Compound; Space group; Case; Functional; Remark; Result
vanadium aluminum carbide (V2AlC); P63/mmc, hexagonal; bound N–vacancy pair, with the vacancy on the Al site,, N adjacent to 2 Al and 2 V; RPBE on rescaled r2SCAN geometries; not checked against measurements; "binding energy of interstitial N to the vacancy (positive if they attract, without zero-point energy) 0.26 eV; binding energy of interstitial N to the vacancy (positive if they attract, with zero-point energy from r2SCAN) 0.28 eV"
Si3H8 on Ni/Si-terminated NiSi(111) with 1.9 dmap nm⁻² preadsorbed; -; 1.54 nm² cell, dmap: 1-dimethylamino-2-propoxide; rev-vdW-DF2; "this method missed its lab check on clean surfaces; an adsorbed state may be short-lived; it may split as it lands; the layer has a lower arrangement that the search missed"; adsorption energy (negative if bound) -0.62 eV
splitting of Ir(PF3)* into Ir* and PF3* on Si-terminated IrSi(011), indexed with b < a < c, precovered by 16.5 Si per square nanometre; -; surface cell area 1.57 nm²; optB88-vdW//rev-vdW-DF2; "this method puts whole depositions too far uphill; the surface itself rearranges; the layer rearranges into a higher form than its reference, and a lower one may exist"; reaction energy (each species adsorbed separately) 0.72 eV
titanium nitride (TiN); Fm-3m, cubic; ordered V-for-Ti substitution (1 per 8 Ti sites), neutral Ti7VN8 cell of symmetry Fm-3m, in tension along [100], other stresses relaxed; DFT (r2SCAN); -; "transverse strain (along [010], at 1% tensile strain) -0.2 %; transverse strain (along [010], at 2.5% tensile strain) -0.4 %; transverse strain (along [010], at 5% tensile strain) -0.8 %; transverse strain (along [010], at 7.5% tensile strain) -1.1 %; transverse strain (along [010], at 10% tensile strain) -1.4 %; transverse strain (along [010], at 12.5% tensile strain) -1.8 %"